Simulation summary

Compound & Symmetry & System & Functional & Remark & Relaxation volume (charge -1, Fermi level at the valence band top) [Å³] & Relaxation volume (charge -1, Fermi level at the conduction band bottom) [Å³] & Slope of the formation energy with tensile biaxial strain in the (001) plane (charge -1, Fermi level at the valence band top) [meV/%] & Slope of the formation energy with tensile strain under uniaxial stress along [100] (charge -1, Fermi level at the valence band top) [meV/%] \\
\hline
rutile SnO2 & P42/mnm & Bi on Sn's site, in its lowest form at each charge & DD-r²SCAN & not checked against measurements & 15.0 & 6.4 & -220 & -44 \\